Formula & Symmetry & Case & Functional & Remark & Formation enthalpy [eV per atom] \\
\hline
Al4PAsSb2 & R3m & - & SevenNet-l3i5 (machine-learned potential) & - & -0.32 \\
Zn3CdMg2S6 & P3m1 & - & MACE-MPA-0 (machine-learned potential) & - & -0.97 \\
Pb2BaP2 & P-3m1 & - & DFT-r2SCAN & - & -0.63 \\
NbTaN2 & P3m1 & - & MACE-MPA-0 (machine-learned potential) & - & -1.10 \\
FeCo & C2/m & - & PW91 & - & -0.04 \\
Ni2AsCl & P4mm & - & rev-vdW-DF2 & - & -0.15 \\
WSeTe & P-6m2 & - & PET-OMat-S+D3(BJ) (machine-learned potential) & - & -0.29 \\
B6N5Sb & Cm & - & revPBE & doubtful: it includes the strain energy of another functional's geometry & -0.46 \\
Ti2ZrHf3N6 & C2/m & - & PET-OMAD-S (machine-learned potential) & - & -1.93 \\
SnCd2SiO6 & R3 & - & MACE-MPA-0+D3(BJ) (machine-learned potential) & - & -1.91 \\
GaIn2P2Sb & P3m1 & - & RPBE & doubtful: it includes the strain energy of another functional's geometry & -0.14 \\
NiRu2Si6 & Immm & - & DFT (LDA) & doubtful: it includes the strain energy of another functional's geometry & -0.41 \\
TiTaNbC3 & P-3m1 & P-3m1 order with 0% unlike pairs & PET-OMat-S (machine-learned potential) & - & -0.71 \\
GeSi5 & P3m1 & - & DFT-PBE & - & 0.01 \\
CdGePBi & R3m & - & DFT-r2SCAN & - & 0.10 \\
Y3Mn6Al2 & I-42m & - & DFT-PBE & - & -0.07 \\